revPBE gives a neutral aluminum-site vacancy (VAl) (site 2 of 2) in InAl2BP4 (P3m1, no. 156) (supercell size: 32 atoms, reference: pure elements) (remark: doubtful: it includes the strain energy of another functional's geometry) a formation energy of 3.50 eV.
PBE predicts that NaGeN (11-20) (P6_3mc, no. 186) (4.7-Å-thick slab) has an ionization energy of 3.27 eV.
rev-vdW-DF2 predicts that WMoS2Te2 (P-6m2, no. 187) has a lattice constant a of 3.345 Å and a lattice constant c of 13.19 Å.
PBEsol predicts that W7Mo (P-4m2) has a density of states within about 0.4 eV of the Fermi level of 0.469 states/eV per atom.
WC predicts that Zn substituting for Al in RhCuAl2 (P4/mmm) (1 in 16) has a density of states within about 0.4 eV of the Fermi level of 0.315 states/eV per atom.
revPBE predicts that Co2ZrSi2 (1 0 0) (I4/mmm, no. 139) (7.4-Å-thick slab) has a work function of 4.41 eV.
BLYP predicts that a nickel atom occupying a cobalt lattice site (NiCo) in CoSb3 skutterudite (Ni doping level: 25%) (remark: doubtful) has a net spin moment of the cell of 0.003 μB and a largest spin moment on one atom of 0.001 μB.
MACE-MPA-0 (machine-learned potential) gives the (010) surface of ZnGeN2 (P21/c) (9.6 Å film) a surface energy of 1.28 J/m2.
HSE06 gives the (11-20) surface of MgPbO3 (R3c) (5.4 Å film) an electron affinity of 5.74 eV.
PBEsol predicts that TiNb2Mo4 (Cm, no. 8) has a density of states within about 0.4 eV of the Fermi level of 0.837 states/eV per atom.
TPSS gives SrSnN2 (1 0 0) (P4/nmm, no. 129) (6.0-Å-thick slab) a work function of 3.54 eV.
LDA gives a (001) thin film of Sr2VO4 (≈13 Å thick, Sr → Ba substitution at the outermost Sr sites) a net magnetic moment of 0.11 μB/atom.
PBE+D3(BJ) predicts that ZnSnO3 (0 0 1) (C2/m, no. 12) (11.8-Å-thick slab) has an ionization energy of 7.52 eV.
PBEsol+D3(BJ) predicts that CdHgSeTe (11-20) (P3m1, no. 156) (9.1-Å-thick slab) has an ionization energy of 5.37 eV.
optB86b-vdW gives the (010) surface of BaNCSCl (P21/m) (9.1 Å film) an electron affinity of 1.88 eV.
r2SCAN gives an oxygen atom occupying a nitrogen lattice site (ON) (site 1 of 2) in CaCd2C3N6 (C2/m, no. 12) (O doping level: 16.7%) a lattice constant a of 6.223 Å, a lattice constant b of 11.53 Å, a lattice constant c of 5.429 Å, a mean distance from the doped site to its nearest neighbour of 1.217 Å and a change in volume per atom of 8.438 %.